Ru2Pt3 (R-3m), (10-11) surface, 7.0 Å film | HSEsol | density of states N(E) averaged over approximately EF ± 0.2 eV: 0.791 states/eV per atom
Sc₃PdGa₂, (101) slab, ~9 Å thick ({310} of the parent cubic lattice), outermost Ga replaced by Al | MS-PBEl | density of states N(E) averaged over approximately EF ± 0.2 eV: 0.743 states/eV per atom